Calculated properties

r²SCAN run on ZnGa2ZrN4 (Pc) finished: net magnetic moment μ = 0.00 μB per atom